r²SCAN+rVV10 gives a sheet of cadmium(II) chloride an ionization potential of 8.37 eV.